DFT results

## CsRbTiF6 (P3m1)
DFT-PBEsol results
formation enthalpy: -3.29 eV/atom

## ordered MgIn0.5Ga1.5O4 (R-3m), neutral oxygen self-interstitial, relative to the pure elements, supercell of 28 atoms
DFT-r2SCAN results
remark: doubtful: it includes the strain energy of another functional's geometry
E_f: 1.96 eV

## demicheleite-(Br) (BiSBr) (Pnma), neutral sulfur on the bromine site, periodic cell with 24 atoms
RPBE+D3(BJ) results
net spin magnetization integrated over the cell: 1 μ_B
largest local magnetic moment (spin contribution): 0.786 μ_B

## WRuN (100) (P4/nmm), film thickness 5.6 Å
DFT-r2SCAN results
avg. NN distance rNN: 2.045 angstrom
distance between the top and bottom atomic planes of the slab: 4.862 angstrom
shortest nearest-neighbor distance: 1.905 angstrom

## ordered Sc0.5In0.5N, film, in (110) orientation,, around 9 Å thick, {100} surface in the parent cubic setting, substitutional Al on the outermost Sc sites
DFT-PBE results
E_vac − E_CBM: 4.10 eV

## Cs2PbSnBr6 (P4/mmm)
DFT-PBEsol results
formation enthalpy: -1.39 eV/atom

## PbGeCSi (P3m1), Sb substituting for Ge, 11.1% Sb
DFT-PBE results
DOS near EF (about ±0.4 eV): 0.211 states/eV per atom

## GaAl5P2As4 (Cm), neutral arsenic self-interstitial, periodic cell with 36 atoms
DFT-PBE results
net spin magnetization integrated over the cell: 0.961 μ_B
largest local magnetic moment (spin contribution): 0.170 μ_B

## Ir5CoAl6 (Cmmm), (010) surface, 19.1 Å film
PET-OMat-S (machine-learned potential) results
specific surface energy: 1.75 J/m2

## CdAs2O6 (11-20) (P-31m), film thickness 9.8 Å
HSE06@PBE results
E_vac − E_CBM: 5.86 eV

## ordered W0.5Mo0.5 (110) (P4/mmm), film thickness 4.5 Å
WC results
DOS near EF (about ±0.2 eV): 0.920 states/eV per atom

## CuInSe2 (P3m1), neutral Cu-on-In antisite, 36-atom cell
DFT-PBE results
remark: doubtful
net spin magnetization integrated over the cell: 0.379 μ_B
largest local magnetic moment (spin contribution): 0.030 μ_B